Calculated properties

At the DFT-r2SCAN level, Au substituting for Ag in Li2AgSn in F-43m (1 in 8) shows an average DOS within approximately ±0.4 eV of the Fermi level of 0.250 states/eV per atom.
At the DFT-r2SCAN level, Sn-site Sb (next to 4 Si) in rhombohedral Si5Ge3Sn2 in R3m, rhombohedral (Sb doping level: 25%) shows an average DOS within approximately ±0.4 eV of the Fermi level of 0.206 states/eV per atom.
According to DFT-PBE, a neutral S vacancy defect (4-fold site) in tetragonal Li6SiWS8 in P-42m, tetragonal (32-atom supercell) (remark: doubtful: the average over energy may be far from the value at the Fermi level itself, and can even change the other way) has an average DOS within approximately ±0.4 eV of the Fermi level of 0.288 states/eV per atom.
According to DFT-PBEsol, a neutral N vacancy defect (site 3 of 3) in orthorhombic Hf3Zr2N5 in Immm, orthorhombic (30-atom supercell) has an average DOS within approximately ±0.4 eV of the Fermi level of 0.305 states/eV per atom.